Within PBE+D3(BJ), monoclinic ordered W0.5Mo0.5S2 [C2/m] is found to have a cell length a of 24.79 Å, a b lattice parameter of 3.151 Å, a c-axis lattice parameter of 5.459 Å, a density of 6.514 g/cm3, a mean nearest-neighbour distance of 2.402 Å and a β (conventional cell) of 102.7 °.

cubic ordered Ta3Ge0.5Si0.5 [Pm-3] was studied in r2SCAN, where its cell length a equals 5.128 Å, its density equals 14.61 g/cm3, its mean nearest-neighbour distance equals 2.622 Å and its average nearest-neighbor distance around Ge (CN = 12) equals 2.872 Å.

Pb substituting for Ga in GaSb [P3m1] (1 in 18) was studied in PBE, where its cell length a equals 4.428 Å, its c-axis lattice parameter equals 7.239 Å, its average distance from the dopant site to its 4 nearest neighbors equals 2.944 Å and its volume change per atom equals 2.172 %.

Within PBE+D3(BJ), bromine incorporated on the sulfur sublattice (site 1 of 3) in trigonal ordered Hf0.5Zr0.5S1.5Se0.5 [P3m1] (site fraction 1/12) is found to have a cell length a of 3.638 Å, a c-axis lattice parameter of 11.79 Å, an average distance from the dopant site to its 3 nearest neighbors of 2.778 Å and a volume change per atom of 0.958 %.

Rubidium incorporated on the cesium sublattice in rhombohedral CsKSBr3I3 [R3m] (site fraction 1/4) was studied in PBEsol, where its cell length a equals 7.624 Å, its c-axis lattice parameter equals 18.74 Å, its average distance from the dopant site to its 12 nearest neighbors equals 3.786 Å and its volume change per atom equals -0.779 %.

Manganese incorporated on the titanium sublattice in C15 TiCo2 [Fd-3m] (site fraction 1/8) was studied in PBEsol, where its cell length a equals 6.531 Å, its average distance from the dopant site to its 16 nearest neighbors equals 2.717 Å and its volume change per atom equals -0.684 %.

Within PBEsol, silicon incorporated on the germanium sublattice in cristobalite-type GeO2 [P41212] (site fraction 1/8) is found to have a cell length a of 4.978 Å, a c-axis lattice parameter of 7.116 Å, an average distance from the dopant site to its 4 nearest neighbors of 1.630 Å and a volume change per atom of -0.344 %.

Within r2SCAN, carbon incorporated on the nitrogen sublattice in hexagonal ZrN [P63/mmc] (25% C doping) is found to have a cell length a of 3.211 Å, a c-axis lattice parameter of 5.523 Å, an average distance from the dopant site to its 6 nearest neighbors of 2.298 Å and a volume change per atom of 2.179 %.

monoclinic SnGe2Sb6S3Te9 [Cm] was studied in r2SCAN+rVV10, where its cell length a equals 7.238 Å, its b lattice parameter equals 12.54 Å and its c-axis lattice parameter equals 14.00 Å.

Tin incorporated on the arsenic sublattice (site 2 of 2) in rhombohedral ordered GaP0.5As0.5 [R3m] (site fraction 1/8) was studied in PBEsol, where its cell length a equals 3.929 Å, its c-axis lattice parameter equals 38.90 Å, its average distance from the dopant site to its 4 nearest neighbors equals 2.546 Å and its volume change per atom equals 1.539 %.

Silicon incorporated on the nitrogen sublattice in hexagonal Sc3NTe3 [P-62m] (site fraction 1/4) was studied in PBEsol, where its cell length a equals 7.150 Å, its c-axis lattice parameter equals 3.819 Å, its average distance from the dopant site to its 3 nearest neighbors equals 2.673 Å and its volume change per atom equals 1.746 %.

Phosphorus incorporated on the silicon sublattice (site 6 of 14) in monoclinic ordered Ge0.125Si0.875 [Pm] (3.57% P doping) was studied in PBEsol, where its cell length a equals 7.718 Å, its b lattice parameter equals 3.872 Å, its c-axis lattice parameter equals 10.86 Å, its average distance from the dopant site to its 4 nearest neighbors equals 2.343 Å and its volume change per atom equals -0.808 %.

Antimony incorporated on the selenium sublattice (next to 1 Mg and 3 Zn) in trigonal Mg3Zn3TeSe5 [P31m] (20% Sb doping) was studied in r2SCAN, where its cell length a equals 7.228 Å, its c-axis lattice parameter equals 7.022 Å, its average distance from the dopant site to its 4 nearest neighbors equals 2.670 Å and its volume change per atom equals 4.034 %.

Bismuth incorporated on the tin sublattice (next to 3 S and 3 Se) in monoclinic Pb3Sn2S4Se [Cm] (site fraction 1/6) was studied in PBE, where its cell length a equals 7.313 Å, its b lattice parameter equals 4.183 Å, its c-axis lattice parameter equals 17.75 Å, its average distance from the dopant site to its 6 nearest neighbors equals 2.935 Å and its volume change per atom equals 0.167 %.

Within PBEsol, monoclinic ordered Ta0.5Nb0.5C [C2/m] is found to have a cell length a of 13.68 Å, a b lattice parameter of 3.147 Å, a c-axis lattice parameter of 6.284 Å, a density of 11.27 g/cm3, a mean nearest-neighbour distance of 2.210 Å and a β (conventional cell) of 103.3 °.

orthorhombic TiNbGe4 [F222] was studied in r2SCAN, where its cell length a equals 5.015 Å, its b lattice parameter equals 8.675 Å, its c-axis lattice parameter equals 8.820 Å, its density equals 7.465 g/cm3, its mean nearest-neighbour distance equals 2.627 Å and its minimum nearest-neighbour distance equals 2.616 Å.